Calculations on gaseous WF3(NH2)⁻ (doublet, anion of: amidotrifluorotungsten) with ωB97X-D3(BJ) yield a largest F-W-N angle of 167 degrees. Calculations on gaseous WF5(NEtMe)⁻ (doublet, anion of: (ethylmethylamido)pentafluorotungsten) with ωB97X-D3(BJ) yield a largest F-W-N angle of 179 degrees.